Calculated properties

At the r2SCAN meta-GGA level, TiGa₂O₂ (Pmma, no. 51) shows a volumetric mass density of 5.05 g/cc, an E_hull (compound itself excluded from the hull) of 136 meV atom⁻¹, a cohesive energy (E_coh) of 5.07 eV atom⁻¹ and a N(EF) of 0.29 per eV per atom.

According to r2SCAN meta-GGA, GaSi (C222₁, no. 20) has a volume of 20 Å³ per atom.